Calculated properties

1. Hf2TiTc (Fm-3m): GGA-PBEsol (remark: the magnetic order is undecided) largest atomic moment 0.91 μB, magnetisation 0.00 T, size of the spin polarisation at Fermi level 0.00 %, lead of parallel spins over the best other order -1 meV per magnetic atom